bare Mo(110) versus methylated amorphous SiO$_2$ (a model of SiOCH), with 2.8 Si-CH$_3$ and 1.4 OH per nm², initial uptake of bis(ethylcyclopentadienyl)ruthenium after the inhibitor aniline (100 Pa; a full layer wherever it stays), gas-phase precursor at a pressure of 10 Pa / transition-state theory on r2SCAN+rVV10 (no better than guessing on published processes) (remark: this method missed its lab check on sticking probabilities; first steps on ideal surfaces, not a film's selectivity; one patch of a glass that a learned potential made; the limits are for a further step that takes 1 s or no time; the slab may have a lower form; this approach missed its lab check on selectivity; uptake on SiOCH is rough) / lower estimate of log10 of the relative uptake rate, Mo(110) vs. SiOCH, at T = 150 °C -18.5 / lower estimate of log10 of the relative uptake rate, Mo(110) vs. SiOCH, at T = 250 °C -12.6 / lower estimate of log10 of the relative uptake rate, Mo(110) vs. SiOCH, at T = 350 °C -11.4 / upper end of the range of log10(rate on Mo(110) / rate on SiOCH) for uptake at 150 °C -1.1 / upper end of the range of log10(rate on Mo(110) / rate on SiOCH) for uptake at 250 °C -1.8 / upper end of the range of log10(rate on Mo(110) / rate on SiOCH) for uptake at 350 °C -2.4